Within r2SCAN+rVV10, rock-salt TiC in Fm-3m (-1.5% uniaxial strain along [001]) is found to have a (ρλ)_c of 24.32 10⁻¹⁶ Ω m², an E(ε) − E(0) of 3.591 meV per atom and an axial stress under uniaxial loading (tensile positive) of -7.928 GPa.

Pd2InAl in P4/mmm was studied in r2SCAN, where its (ρλ)_c equals 11.69 10⁻¹⁶ Ω m².

Within r2SCAN, In3P2As in P-3m1 (-1% uniaxial strain along [0001]) is found to have a (ρλ)_c of 11.45 10⁻¹⁶ Ω m², an E(ε) − E(0) of 0.525 meV per atom and an axial stress under uniaxial loading (tensile positive) of -0.930 GPa.

Within r2SCAN, Sc2TiN2 in R-3m, rhombohedral (on the lattice of Sc2ZrN2) is found to have a (ρλ)_c of 93.77 10⁻¹⁶ Ω m².